Q: What does DFT (PBEsol) give for RhCoCs2S4 (Imm2) (remark: doubtful: the cell and its end members may not have kept one structure)?
A: The mixing energy relative to CsCoS2 and CsRhS2 in the Immm structure is 9.173 meV/atom.